Computed values

Task: estimate the HSE06 result for Zr3O3N2 (Cmcm).
Answer: BTE-calculated a-axis lattice thermal conductivity κL at room temperature at the HSE06 level 16.35 W/(m·K), lattice contribution to the thermal conductivity along b at room temperature (Boltzmann transport, HSE06 hybrid functional) 12.77 W/(m·K), phonon thermal conductivity along c at room temperature from Boltzmann transport calculations with the HSE06 hybrid functional 17.95 W/(m·K), κ-weighted median phonon MFP (HSE06, BTE, 300 K) 91.8 nm, isotopically pure mean κL at room temperature (HSE06, BTE) 15.87 W/(m·K) and HSE06-BTE ratio of four-phonon to total scattering for heat-conducting modes at room temperature 4.5 %

Q: What does r2SCAN+rVV10 give for beta-AuSe (remark: without scattering by electrons)?
A: The a-axis lattice thermal conductivity at room temperature (r2SCAN, phonon BTE) is 2.22 W/(m·K), the b-axis κl at room temperature obtained by solving the BTE with the r²SCAN functional is 12.93 W/(m·K), the c-axis lattice thermal conductivity at room temperature from the Boltzmann transport equation with r2SCAN is 6.08 W/(m·K), the average LTC at room temperature excluding isotope scattering, from r2SCAN Boltzmann transport calculations is 7.02 W/(m·K) and the r2SCAN Boltzmann-transport lattice thermal conductivity κl along the best-conducting direction at room temperature is 12.93 W/(m·K).

Task: estimate the r2SCAN result for the (1 3 0) face of Mg4CuIn (C2/c).
Answer: surface energy γ 0.77 J m-2

Task: estimate the r2SCAN result for melilite-type Ca2ZnGe2O7.
Answer: density 4.10 g/cm³, decomposition energy ΔEd (compound minus competing phases) 29 meV/atom and cohesive energy 5.13 eV atom⁻¹

Task: estimate the r2SCAN result for Zintl phase NaTl.
Answer: total magnetic moment per atom 0.00 μ_B/atom

Q: What does r2SCAN+rVV10 give for Pt2InTe3 (P-3m1)?
A: The density is 9.91 g/cm³, the decomposition energy ΔEd (compound minus competing phases) is 1 meV/atom, the cohesive energy is 4.22 eV atom⁻¹ and the density of states at the Fermi level is 0.26 per eV per atom.

Task: estimate the r2SCAN result for ScAg2Al (Fm-3m).
Answer: √⟨v_F²⟩ 6.65 10⁵ m/s, plasma frequency along the a axis 4.90 eV, plasma frequency ωp along b 4.90 eV and c-axis plasma frequency 4.90 eV

Task: estimate the r2SCAN result for La2Ni2Rh (Cmce).
Answer: density 8.43 g/cm³, decomposition energy ΔEd (compound minus competing phases) 32 meV/atom, cohesive energy 4.98 eV atom⁻¹ and density of states at the Fermi level 0.54 per eV per atom

Q: What does r2SCAN give for the (11-2) surface of Sr2PrSbO6 (P21/c) (remark: 4f levels left out)?
A: The ionization energy is 5.57 eV.

Q: What does r2SCAN give for Mg2MnF6 (P42/mnm)?
A: The G is 44 GPa and the modulus of elasticity is 115 GPa.

Task: estimate the r2SCAN+D4 result for Ga2AlN3 (Imm2).
Answer: formation enthalpy -1.02 eV atom⁻¹

Task: estimate the r2SCAN+U result for the (01-12) surface of geikielite (MgTiO3) (R-3).
Answer: surface energy γ 1.36 J m-2

Q: What does r2SCAN+U with independent particles and r2SCAN+U's gap, at long wavelengths give for stranskiite (CuZn2(AsO4)2)?
A: The IPA birefringence Δn(0) in the static limit is 0.124 and the static refractive index in the independent-particle approximation is 1.93.
When it is measured, the refractive index is 1.874 (stranskiite, at 589 nm, greatest principal value).

Q: What does anisotropic Eliashberg theory in r2SCAN give for Hf2Ni2Si3 (Cmcm)?
A: The Tc within anisotropic Migdal-Eliashberg theory at the r2SCAN level is 0.0 K.

Q: What does r2SCAN+D4 give for IO3 (P-1)?
A: The total magnetic moment per atom is 0.00 μ_B/atom.

Task: estimate the G0W0@PBEsol result for ZrFe3 (Pm-3m).
Answer: τe at 2 eV (G₀W₀, PBEsol starting point) 3.6 fs, PBEsol+G₀W₀ inelastic mean free path (IMFP) of 2 eV electrons 0.9 nm, PBEsol+G₀W₀ inelastic mean free path (IMFP) of 5 eV electrons 0.8 nm, τh at 2 eV (G₀W₀, PBEsol starting point) 2.2 fs, hole inelastic mean free path at 2 eV (G0W0 on top of PBEsol) 0.4 nm and majority-to-minority electron IMFP ratio λ↑/λ↓ at 2 eV from G₀W₀ with a PBEsol starting point 4.5

Task: estimate the r2SCAN result for CoNb3S6 (P6322).
Answer: noncollinear (NCL) energy gain ΔE vs. the lowest collinear (CL) state 0.0 meV per magnetic atom, energy gain of noncollinear order at fixed geometry 0.0 meV per magnetic atom, energy gain of noncoplanar order over the lowest coplanar or collinear state 0.0 meV per magnetic atom, stabilization energy of the most stable spin configuration found, collinear or not, relative to the trial's own configuration 0.0 meV per magnetic atom, net magnetisation per magnetic atom with non-collinear spins allowed 0.00 μB and magnetization allowing for noncollinear spins 0.00 T

Q: What does Boltzmann equation in r2SCAN+rVV10 give for ZnAlAsSe (R3m)?
A: The coherence fraction κC/(κP + κC) at room temperature from r2SCAN BTE calculations is 0.32 %, the lattice thermal conductivity anisotropy ratio κ_max/κ_min at room temperature (BTE, r2SCAN) is 1.23, the smallest principal value of the lattice thermal conductivity tensor at room temperature from the Boltzmann transport equation with r²SCAN is 16.62 W/(m·K), the r2SCAN BTE mode-averaged phonon linewidth normalized by frequency at room temperature is 0.63 % and the r²SCAN+rVV10 κl,avg at room temperature is 19.22 W/(m·K).

Task: estimate the r2SCAN result for Zn2SnGeN4 (Pmn21).
Answer: calculated energy gap 1.03 eV

Q: What does r2SCAN give for Mg3MnTe4 (Pmm2)?
A: The largest local moment is 4.42 μB, the magnetization is 0.00 T and the energy change from FM to the most stable non-FM ordering is -24 meV per magnetic atom.

Task: estimate the r2SCAN result for CdAlBiTe (R3m).
Answer: density 5.89 g/cm³, decomposition energy ΔEd (compound minus competing phases) 2 meV/atom and cohesive energy 2.59 eV atom⁻¹

Q: What does r2SCAN give for Ti2ZnB2 (P-6m2)?
A: The incompressibility is 153 GPa.

Q: What does HSE06 give for cubic SrTiO3 (Pm-3m)?
A: The calculated energy gap is 3.36 eV.
Measurements on it find a band gap of 3.3 eV (cubic perovskite, indirect, approximate).

Task: estimate the r2SCAN+rVV10 result for the (1 1 0) face of Y2CuGe3 (Fmmm).
Answer: electron work function 3.97 eV